First-principles data

Formula  Space group  Functional  Theoretical VBM–CBM gap [eV]
BeZnSe₂  #115  r2SCAN+D3(BJ)  3.02